Relaxed structures from a DFT study of the aqueous cleavage of the Si-O bond of Si(C2H5)(CH3)2-OSiH3 (a cluster model of a silylated oxide or low-k film) by HF; 3 further explicit waters

They can include metastable forms and fragments. Learned potentials proposed many of the starting structures.

The reactants' complex (4 C, 1 F, 21 H, 4 O and 2 Si atoms, singlet), relaxed in B3LYP-D4 in a continuum of water:
32
pbc="F F F"
C 1.915 -1.149 -0.34
C 1.362 0.282 -0.399
Si -0.205 0.471 -1.397
C 0.036 -0.018 -3.179
C -0.912 2.184 -1.241
O -1.333 -0.594 -0.72
Si -2.183 -1.922 -1.211
F -0.946 2.077 2.589
O 1.632 1.365 3.32
O 0.755 -1.248 3.09
O -1.479 -0.186 2.016
H 2.174 -1.527 -1.342
H 1.177 -1.847 0.089
H 2.825 -1.21 0.28
H 2.114 0.97 -0.827
H 1.161 0.656 0.62
H -0.909 0.045 -3.744
H 0.426 -1.044 -3.271
H 0.761 0.662 -3.659
H -1.105 2.437 -0.186
H -0.207 2.929 -1.646
H -1.86 2.273 -1.797
H -3.136 -1.558 -2.289
H -1.263 -2.972 -1.714
H -2.927 -2.43 -0.036
H -1.205 1.106 2.312
H 0.771 1.754 3.056
H 2.238 1.599 2.6
H 1.193 -0.366 3.176
H 1.284 -1.731 2.437
H -0.694 -0.686 2.372
H -1.46 -0.322 1.04

The products' complex (4 C, 1 F, 21 H, 4 O and 2 Si atoms, singlet), relaxed in B3LYP-D4 in a continuum of water:
32
pbc="F F F"
C -2 1.002 -0.444
C -0.519 1.213 -0.093
Si -0.09 1.021 1.71
C 1.722 1.239 2.045
C -1.16 2.043 2.83
O 1.61 -1.606 -1.687
Si 3.007 -0.75 -1.475
F -0.43 -0.564 2.091
O -2.065 -2.639 -1.437
O 0.116 -2.628 0.236
O -0.637 -1.052 -3.185
H -2.647 1.726 0.077
H -2.179 1.117 -1.525
H -2.341 -0.007 -0.161
H -0.192 2.226 -0.393
H 0.114 0.516 -0.667
H 1.946 1.094 3.114
H 2.326 0.524 1.464
H 2.039 2.258 1.765
H -2.228 1.825 2.676
H -0.999 3.115 2.624
H -0.914 1.86 3.889
H 3.816 -0.919 -2.705
H 3.757 -1.256 -0.298
H 2.729 0.695 -1.278
H -0.882 -0.123 -3.054
H -0.724 -2.672 -0.286
H -1.648 -2.037 -2.103
H 1.102 -1.967 -0.898
H -0.059 -1.97 0.934
H 0.221 -1.157 -2.709
H -2.793 -2.124 -1.057

An intermediate (4 C, 1 F, 21 H, 4 O and 2 Si atoms, singlet), relaxed in B3LYP-D4 in a continuum of water:
32
pbc="F F F"
C -0.677 0.103 -3.287
C -1.483 0.126 -1.979
Si -0.452 -0.18 -0.428
C 1.277 -0.899 -0.707
C -1.405 -0.005 1.198
O 0.283 1.504 -0.275
Si -0.192 3.018 -0.632
F -1.05 -2.076 -0.348
O 1.529 -1.259 2.906
O 0.216 -2.979 1.683
O 1.728 1.092 1.961
H -1.308 0.32 -4.166
H -0.209 -0.881 -3.453
H 0.135 0.849 -3.275
H -1.991 1.103 -1.874
H -2.291 -0.623 -2.024
H 1.248 -1.899 -1.162
H 1.838 -0.979 0.236
H 1.852 -0.23 -1.365
H -2.389 -0.493 1.117
H -1.56 1.05 1.468
H -0.875 -0.487 2.034
H -0.135 3.293 -2.094
H -1.585 3.301 -0.184
H 0.709 3.985 0.052
H 0.819 -3.67 1.369
H 1.117 -1.179 3.784
H 1.561 -0.304 2.484
H -0.291 -2.661 0.869
H 0.952 -1.965 2.335
H 1.417 1.727 2.624
H 1.209 1.297 1.132
